First-principles data

Within PET-OMat-S (machine-learned potential), Ti2WB2 (P4/mbm) is found to have a formation energy of -0.64 eV per atom. Within TM, antimony substituting for gallium in rock-salt gallium(II) telluride (Fm-3m, cubic) (1 in 16) is found to have a density of states within about 0.4 eV of the Fermi level of 0.407 states/eV per atom. the Bi3AsS3 (0 1 0) surface (P21/m, monoclinic) (6.2 Å film) was studied in r2SCAN meta-GGA, where its surface energy equals 0.57 J/m². SbVO4 (I41/a, tetragonal) was studied in GGA-PBEsol, where its volume equals 11.9 Å³ per atom. Within GGA-PBEsol, the Mn2Fe3 (1 0 0) surface (C2/m, monoclinic) (5.7 Å film) is found to have a net magnetic moment of 2.11 μB per atom. Within HSE06 hybrid DFT, HfZr3NbN5 (I4mm) is found to have a calculated band gap of 0.00 eV. KAu2AsSe4 (I222, orthorhombic) was studied in HSE06 hybrid DFT, where its onset of strong absorption (10 per μm) equals 2.319 eV, its reflectance at 589 nm equals 26.73 %, its refractive index at 589 nm equals 3.106, its extinction coefficient at 589 nm equals 0.311, its refractive index at 193 nm equals 2.071 and its extinction coefficient at 193 nm equals 1.429. Within PBEsol+SOC, the Mg2FeGa3 (10-10) surface (P63/mmc, hexagonal) (4.5 Å film) is found to have a work function of 3.88 eV. A neutral missing tellurium atom (site 7 of 7) in Cd6ZnTe7 (R3m, rhombohedral) (42-atom cell, from the pure elements) was studied in HSE06 hybrid DFT, where its formation energy equals 2.97 eV. The (110) surface of Sc5RhAu4 (P4/mmm) (7.0 Å film) was studied in HSE12s, where its density of states within about 0.2 eV of the Fermi level equals 0.606 states/eV per atom. A neutral missing indium atom in YPd9In2 (P4/mmm, tetragonal) (24-atom cell, from the pure elements) was studied in r2SCAN meta-GGA, where its formation energy equals 3.45 eV. Within DFT-LDA, the PdNi5 (10-10) surface (P-62m, hexagonal) (15.1 Å film) is found to have a work function of 4.47 eV. the BeZnSe2 (1 1 0) surface (Pmn21, orthorhombic) (10.2 Å film) was studied in HSEsol, where its calculated smallest direct gap equals 2.567 eV. Within GGA-PBEsol, Li2BaSiSTeSe2 (Cm, monoclinic) is found to have a longitudinal speed of sound in a polycrystal of 3.744 km/s, a transverse speed of sound in a polycrystal of 2.035 km/s and an elastic Debye temperature of 230.2 K. Within GGA-PBEsol, As substituting for Se in Mg6S5Se (C2/m) (1 in 6) is found to have a net spin moment of the cell of 1 μB and a largest spin moment on one atom of 0.364 μB. Within WC, a neutral silver antisite on the copper site (next to 6 Ag and 5 Cu) in Ag3Cu4 (P1, triclinic) (35-atom cell) is found to have a density of states within about 0.4 eV of the Fermi level of 0.281 states/eV per atom. Within DFT-LDA, a neutral missing scandium atom in Sc3MnAl3Si2 (P31m, trigonal) (27-atom cell) (remark: not the ground state) is found to have a density of states within about 0.4 eV of the Fermi level of 0.572 states/eV per atom, a spin polarisation near the Fermi level of -43.31 % and a largest spin moment on one atom of 2.407 μB. Within GGA-PBEsol, a neutral S-on-Ag antisite in Sc2Ag2SnS6 (C2/m) (33-atom cell, from the pure elements) (remark: doubtful: this method may have relaxed the cell to another structure than the given one) is found to have a formation energy of 1.79 eV. The (110) surface of VW2GeSi5 (I4mm) (9.0 Å film) was studied in r2SCAN meta-GGA, where its work function equals 4.28 eV. Tellurium substituting for sulfur (site 2 of 3) in Cu2ZnSnS3Se (P1, triclinic) (1 in 12) was studied in HSE06 hybrid DFT, where its calculated widest gap near the Fermi level equals 1.190 eV and its calculated gap between filled and empty levels equals 1.190 eV. Te substituting for Se (site 8 of 8) in TaW2MoSe8 (Cm) (12.5% Te) was studied in DFT-LDA, where its density of states within about 0.4 eV of the Fermi level equals 0.298 states/eV per atom. Within r2SCAN+D3(BJ), the (1 0 0) facet of barium zincate (BaZnO2) (Pna21, orthorhombic) (12.6 Å film) is found to have a surface energy of 0.69 J/m². KGeH3 (P21/m) was studied in N12-SX (remark: doubtful), where its mean electron effective mass equals 0.61 electron masses. La6CoZn2 (P-62m, hexagonal) was studied in HSE12s, where its density of states within about 0.4 eV of the Fermi level equals 1.043 states/eV per atom.